Simulation summary

At the r2SCAN+rVV10 level, a Hf atom (in C6H18HfN3; bonded to 3 N, and to 2 O of the surface) of the adsorbed product of the step O-H* + HfCp(NMe2)3 → O-Hf(NMe2)3* + CpH on hydroxylated monoclinic HfO2(-111) surface (2.3 terminal OH/nm², 2.3 bridging OH/nm²) (areal coverage of 0.76 per square nanometer) (remark: the product may have lower forms) shows a min. Hf-N bond distance of 2.06 Å, a longest Hf-N bond distance of 2.19 Å, a shortest Hf–O bond length to the surface of 1.92 Å, a length of the longest bond from hafnium to surface oxygen of 2.19 Å and a z coordinate relative to the highest non-hydrogen atom of the slab without adsorbate of 0.9 Å.